According to r2SCAN molecular dynamics, one impact of a neutral 6.8 eV Xe atom on clean Pt(111) surface (incidence angle 45° from the surface normal, impact parameters 1.34 and 1.03 Å to two top-layer Pt atoms, slab at 0 K, depth measured from the topmost host atom, positive inward) (remark: one trajectory, not a mean) has a depth of the projectile (at 133.1 fs) of -1.75 Å, a depth of the projectile (at 193.1 fs) of -2.18 Å, a depth of the projectile (at 250.3 fs) of -3.00 Å, a depth of the projectile (at 278.4 fs) of -3.42 Å and a depth of the projectile (at 335.1 fs) of -4.25 Å.
At the scalar-relativistic CCSD(T) level, a single gas-phase pair of neutral Hf and Bi atoms (most stable electronic state found, E = 0 for the dissociated atoms) (remark: not checked against measurements) shows an interaction energy (1.1 Å apart) of 225.2 eV.
At the DFT-PBEsol level, the band of the skeletal bend at Mo bonded to three N and O (mixed with the skeletal bend at C bonded to three C and N; the lower in wavenumber of 2 such; 2 modes per cell) at the reacting site after the step O-H* + Mo(NtBu)2(NMe2)2 → O-Mo(NtBu)2(NMe2)* + HNMe2 on OH-terminated α-cristobalite SiO2(101) with 4.9 single Si-OH groups per nm² (cell area 1.6 nm²) (remark: not checked against measurements; the product may have lower forms; less sure, as it couples to atoms that were held) shows an infrared intensity (per cell, field normal to the surface) of 13 km/mol.
According to ωB97M-V/C-PCM//B3LYP-D4, the aqueous-phase attack of the OH⁻ ion that cleaves the Si–N bond of Si(NHSiH3)(NH2)2-NHSiH3 (a cluster representing silicon nitride) (plus 3 explicit H2O, etchant conc. 1 M, proceeding associatively) (remark: this method missed its lab check; in ωB97M-V/SMD it lies below a neighboring minimum, so is no barrier from that side) has a Gibbs energy of the third transition state relative to the separated reactants (Si-N breaks, 25 °C) of 54.3 kJ/mol.